First-principles data

When B at a substitutional site complexed with interstitial Fe in diamond cubic elemental silicon (charge +1, spin 2, about Cs symmetry, nucleus: Si with 4 Si at 2.36 to 2.40 Å and 1 Fe at 2.87 Å, 2.87 Å from the atom with the most spin, mean of 2 alike) is calculated with r2SCAN on HSE06 geometries (remark: the isotropic part lacks core polarization), the A<sub>iso</sub>(²⁹Si) is -5.83 MHz and the A<sub>dip</sub>(²⁹Si) (A∥ = A<sub>iso</sub> + 2A_dip) is -0.55 MHz.
When substitutional Cu on the Si site in 4H-carborundum (#186) (4H polytype, charge 0, spin 3/2, on the hexagonal site of Si, about C3v symmetry, nucleus: Si with 4 C at 1.86 to 1.90 Å, 3.1 Å from the atom with the most spin, mean of 3 alike) is calculated with DD-PBE0 on HSE06 geometries (remark: the isotropic part lacks core polarization), the A<sub>iso</sub>(²⁹Si) is 3.71 MHz and the A<sub>dip</sub>(²⁹Si) (A∥ = A<sub>iso</sub> + 2A_dip) is -0.61 MHz.
We ran r2SCAN on HSE06 geometries on substitutional Cr on the Si site in beta-trisilicon tetranitride (#176) (charge -1, spin 3/2, about Cs symmetry, nucleus: Si with 4 N at 1.68 to 1.76 Å, 3.0 Å from the atom with the most spin, mean of 2 alike) (remark: the isotropic part lacks core polarization) and found that its A<sub>iso</sub>(²⁹Si) is -4.31 MHz and its A<sub>dip</sub>(²⁹Si) (A∥ = A<sub>iso</sub> + 2A_dip) is -0.76 MHz.